Simulation summary

We ran B3LYP on Ga3PAs2 (Cmc2_1, no. 36) (same cell size and shape as Al3PAs2) and found that its calculated band-gap energy is 2.03 eV.